Simulation summary

crystal	space group	functional	volume [Å³ per atom]
rhombohedral YMg₃AsP₂	R-3m	r2SCAN+rVV10	22.6